Simulation summary

MACE-MPA-0 (machine-learned potential) run on monoclinic NbW2Mo8 (C2/m, #12), +2.4% biaxial strain in the (001) plane, other dimensions held finished: strain energy per atom = 36.23 meV/atom, mean biaxial stress (tension positive) = 14.06 GPa
r²SCAN run on tetragonal Mo2FePt9 (P4/mmm, #123) finished: mean atomic volume = 15 Å³ per atom
HSE06+D3 run on GeCl3F3Si (C2/m), at 3 GPa finished: me* = 0.73 m0
r²SCAN-L run on trigonal KTlZn2P2 (P-3m1, #164) finished: E_form = -0.4 eV atom⁻¹
MACE-MPA-0 (machine-learned potential) run on SrLaRu2Ge2 (P4mm) finished: bulk modulus B = 53 GPa
HISS run on hexagonal YRu2Cd3 (P6/mmm, #191), at 5 GPa finished: calculated electronic band gap = 0.0 eV
r²SCAN+D3(BJ) run on monoclinic HfTiSe4 (C2, #5) finished: theoretical density = 6.367 g/cm3, ⟨dNN⟩ = 2.567 Å, cell length a = 12.65 Å, b = 7.307 Å, c-axis length = 13.77 Å, interaxial angle β in the conventional cell = 117.3 degrees
r²SCAN run on Nb2Co3Al (P4/mmm), +4.5% biaxial strain in the (110) plane finished: calculated electronic band gap = 0.0 eV
HSE run on monoclinic Cr2TiNbN4 (P2/m, #10), spins parallel finished: calculated electronic band gap = 0.0 eV
MACE-MPA-0 (machine-learned potential) run on tetragonal Mn5InAl4 (P4/mmm, #123) finished: C44 = 100.1 GPa, Poisson's ratio νH in the Hill approximation = 0.280, longitudinal acoustic velocity (polycrystalline average) = 5.980 km s⁻¹, S-wave velocity of the polycrystalline material = 3.306 km s⁻¹, elastic Debye temperature θD = 453.8 K
r²SCAN+rVV10 run on monoclinic Ru4NiAl5 (C2/m, #12), -3% uniaxial strain along [010] finished: average DOS within approximately ±0.2 eV of the Fermi level = 0.443 states/eV per atom, strain energy per atom = 12.02 meV/atom, uniaxial normal stress (compression negative) = -9.938 GPa
HSE12 run on hexagonal NbIrCo (P63/mmc, #194) finished: calculated electronic band gap = 0.0 eV
DFT-LDA run on monoclinic Ga4Al2P3As3 (Pm, #6), +2.4% uniaxial strain along [100] finished: hole conductivity effective mass (directional harmonic mean) = 0.156 m0
GGA-PBEsol run on orthorhombic CaUSi4 (Pmma, #51) (remark: not the ground state) finished: magnetic moment per atom = 0.2 Bohr magnetons per atom
SevenNet-0 (machine-learned potential) run on hexagonal VNiSb (P63/mmc, #194) finished: Voigt–Reuss–Hill shear modulus = 28.34 GPa, Hill-averaged Young's modulus = 79.08 GPa, highest Gamma-point phonon wavenumber of the calculated cell = 227.7 cm-1, Poisson's ratio νH in the Hill approximation = 0.395, longitudinal acoustic velocity (polycrystalline average) = 4.352 km s⁻¹, S-wave velocity of the polycrystalline material = 1.812 km s⁻¹
r²SCAN run on Ru2SiGe (P21) finished: Voigt–Reuss–Hill shear modulus = 99.91 GPa, Hill-averaged Young's modulus = 257.3 GPa, Poisson's ratio νH in the Hill approximation = 0.288, longitudinal acoustic velocity (polycrystalline average) = 6.037 km s⁻¹, S-wave velocity of the polycrystalline material = 3.295 km s⁻¹
GGA-PBEsol run on cubic Ag4PbBi (F-43m, #216) finished: average DOS within approximately ±0.2 eV of the Fermi level = 0.369 states/eV per atom
GGA-PBEsol run on monoclinic Li4Sc3InTe8 (C2/m, #12) finished: mean atomic volume = 25 Å³ per atom
SCAN0 run on rhombohedral Rh4Sb4SeS3 (R3, #146) finished: calculated electronic band gap = 2.4 eV
PBEsol+DMFT run on trigonal V2TiSi2C5 (P3m1, #156), +1% biaxial strain in the (0001) plane finished: largest lasting magnetic moment of any d shell in the paramagnetic regime = 0.250 μB, maximum equal-time d-shell moment = 1.696 μB, quasiparticle mass renormalisation = 1.194
PET-OMat-S (machine-learned potential) run on orthorhombic ZrNbSiGe (Pmmm, #47), -0.5% biaxial strain in the (100) plane finished: mean atomic volume = 18 Å³ per atom
r²SCAN run on Cu4Al3 (Immm) finished: mean atomic volume = 13 Å³ per atom
r²SCAN-L run on Zr5S4 (I4/m) finished: average DOS within approximately ±0.2 eV of the Fermi level = 0.731 states/eV per atom
DFT-LDA run on wurtzite MgS (P63mc), started as wurtzite (remark: doubtful: it includes the strain energy of another functional's geometry) finished: energy difference ΔE with respect to the P3m1 phase = -4.41 meV/atom